We ran r2SCAN+rVV10 on the reaction AsH3(g) + Cl* → AsH2* + HCl(g) (exchange with a surface group; the two bonds swap partners) at a surface Ge atom on Cl-covered Ge(110) (1.36 nm² cell) (remark: includes the strain of a crowded layer) and found that its length of the new As-Ge bond in the product is 2.46 Å.

We ran optB88-vdW//rev-vdW-DF2 on the reaction Ti(N(CH3)2)3Cp(g) + 2 SiH3CH3(g) → TiSi2(s) + CpH(g) + HN(CH3)2(g) + 2 CH3NCH2(g) + 2 H2(g) + 2 CH4(g) (remark: this method missed its lab check, putting depositions too far uphill) and found that its electronic reaction energy is 2.73 eV, its reaction free energy with each gas at 1 bar (200 °C) is -0.63 eV, its reaction free energy with each gas at 1 bar (300 °C) is -1.29 eV and its reaction free energy with each gas at 1 bar (400 °C) is -1.94 eV.

We ran DD-r2SCAN + one-dimensional multiphonon theory with HSE06 coupling on the Ca_Al–H_i center in wurtzite aluminum nitride (space group P6_3mc) (total magnetization (μB): 1 for q = -1, 0 for q = -2) (remark: one charge is never the lowest (negative U); the pair isn't bound at some charges; such values missed their lab check badly, and real capture can be far faster) and found that its direct multiphonon capture cross-section at 300 K (electron capture at charge -1) is 1.6e-21 cm².

When the reaction SiHCl3* → SiHCl2* + Cl* on Co/Si-terminated CoSi(100) precovered with 1.9 (EtCp) per nm² (1.56 nm² cell) is calculated with RPBE//rev-vdW-DF2 (remark: not checked against measurements; it may split as it lands), the reaction energy (each species adsorbed separately) is -1.07 eV.